Q: What does PBEsol ΔSCF on r²SCAN+rVV10 geometries give for a C atom (bonded to H, N and C) of intact adsorbed pyrrole on hydroxylated monoclinic HfO2(-111), with 2.3 terminal OH and 2.3 bridging OH per nm² (coverage 0.76 per nm²) (remark: its lab check passed, but had no case like this)?
A: The core-level C 1s binding energy (from the vacuum level of the adsorbate-free surface, calibrated to one measured line) is 290.32 eV.